Computed values

- KF [Fm-3m], (001) surface, 21.3 Å film: GGA-PBE (remark: doubtful: it includes the strain energy of another functional's geometry) surface energy 0.15 J m-2
- YNbO<sub>4</sub> [P2/c], (001) surface plane, 5.3 Å slab: MACE-MPA-0+D3(BJ) (machine-learned potential) surface energy 1.04 J m-2
- Cd2SSe [P63mc], (10-10) surface, 7.3 Å film: PET-OMAD-S (machine-learned potential) surface energy 0.40 J m-2
- Al<sub>2</sub>MnCu [P4/mmm], (110) surface plane, 5.9 Å slab: PET-OMat-S (machine-learned potential) surface energy 1.50 J m-2
- rutile SnO<sub>2</sub>, (100) surface plane, 12.1 Å slab: revTPSS (remark: doubtful: it includes the strain energy of another functional's geometry) surface energy 1.28 J m-2
- LaRhSi<sub>3</sub> [I4mm], (100) surface plane, 4.3 Å slab: GGA-PBEsol (remark: doubtful: it includes the strain energy of another functional's geometry) surface energy 1.52 J m-2
- CuH [P6<sub>3</sub>mc], (10-10) surface plane, 7.3 Å slab: PBE+D3 (remark: doubtful: it includes the strain energy of another functional's geometry) surface energy 1.04 J m-2
- cubic Mg<sub>2</sub>Sn, (111) surface plane, 11.7 Å slab: SevenNet-l3i5 (machine-learned potential) surface energy 0.36 J m-2
- zinc blende GaN, (110) surface plane, 8.0 Å slab: vdW-DF (remark: doubtful: it includes the strain energy of another functional's geometry) surface energy 1.80 J m-2
- FeNi<sub>4</sub> [C2/m], (100) surface plane, 3.6 Å slab: GGA-PBE surface energy 2.28 J m-2
- CuPt-ordered InGaAs2 [R3m], (11-20) surface, 10.4 Å film: GGA-PBEsol surface energy 0.57 J m-2
- LiCuBr2 [Pmn21], (100) surface, 8.0 Å film: GGA-PBEsol surface energy 0.15 J m-2
- InCl [Cmcm], (001) surface plane, 9.0 Å slab: GGA-PBE (remark: doubtful: it includes the strain energy of another functional's geometry) surface energy 0.10 J m-2
- FeCu4Al5 [P4/mmm], (101) surface, 5.7 Å film: r2SCAN meta-GGA (remark: doubtful: it includes the strain energy of another functional's geometry) surface energy 1.89 J m-2
- MgTaNbO<sub>6</sub> [P-42<sub>1</sub>m], (100) surface plane, 9.5 Å slab: GGA-PBE (remark: doubtful: it includes the strain energy of another functional's geometry) surface energy 0.98 J m-2
- ScVNO [R3m], (11-20) surface plane, 7.5 Å slab: GGA-PBE (remark: doubtful: it includes the strain energy of another functional's geometry) surface energy 2.13 J m-2